DFT results

crystal & symmetry & method & result \\
\hline
Ac4Cu3GaO12 & Im-3m & r²SCAN & D(E$_{F}$) with spin-orbit interaction 0.09 per eV per atom \\
BaSrCu2Sb2 & P-3m1 & r²SCAN+rVV10 & ΔE$_{f}$ -0.8 eV atom⁻¹ \\
Pb$_{6}$LaO$_{7}$Br & Cmcm, No. 63 & r²SCAN+rVV10 & B/G ratio 1.83; longitudinal speed of sound 2.53 km s⁻¹; transverse acoustic velocity 1.42 km s⁻¹; average sound velocity 1.58 km s⁻¹; Debye temperature T$_{D}$ 171 K; κ$_{L}$,min 0.40 W m⁻¹ K⁻¹ \\
C12H8N2O4Se & C2/c & r²SCAN+rVV10 & avg. Bader charge (C) 0.01 e; avg. Bader charge (H) 0.11 e; avg. Bader charge (O) -0.50 e; avg. Bader charge (N) 0.34 e; avg. Bader charge (Se) 0.39 e \\
TcBr3 & P63/mcm & r²SCAN+rVV10 & computed VBM–CBM gap 0.1 eV \\
C$_{13}$H$_{11}$N & P2$_{1}$, No. 4 & HSE & computed min. direct gap 3.96 eV; bandgap calculated with spin–orbit coupling (SOC) 3.87 eV \\
C$_{15}$H$_{18}$FeLiN & P$\bar{1}$, No. 2 & r²SCAN+rVV10 & 1s orbital population per H atom (occupied states) 0.7; mean energy of the filled hydrogen 1s states measured from the valence band edge -6.60 eV \\
SrCa$_{2}$MoN$_{4}$ & Pbca, No. 61 & r²SCAN & ΔE$_{f}$ -1.2 eV atom⁻¹ \\
SrLaReN4 & P21/m & r²SCAN & V$_{zz}$(Sr) -6.03 ×10²¹ V/m²; (V$_{xx}$ − V$_{yy}$)/V$_{zz}$ at the Sr site 0.06; magnitude of the Sr quadrupole coupling constant 44.5 MHz; highest nuclear quadrupole resonance frequency of strontium 7.41 MHz; V$_{zz}$(La) -12.6 ×10²¹ V/m²; (V$_{xx}$ − V$_{yy}$)/V$_{zz}$ at the La site 0.99 \\
C$_{10}$H$_{9}$ClN$_{2}$O$_{6}$ & P$\bar{1}$, No. 2 & r²SCAN+rVV10 & nearest-neighbour bond length d(C–H) 1.08 Å; nearest-neighbour bond length d(C–O) 1.21 Å; nearest-neighbour bond length d(O–N) 1.22 Å; d$_{NN}$(C–C) 1.38 Å; nearest-neighbour bond length d(C–Cl) 1.71 Å \\
BiGaCl4 & C2/c & HSE & computed VBM–CBM gap 3.5 eV \\
AuNNb2Ti & P4/mmm & r²SCAN & Ti 3d PDOS at E$_{F}$ (states/eV/Ti atom) 0.65; Nb 4d PDOS at E$_{F}$ (states/eV/Nb atom) 0.76; Au 5d PDOS at E$_{F}$ (states/eV/Au atom) 0.10; N 2p PDOS at E$_{F}$ (states/eV/N atom) 0.056 \\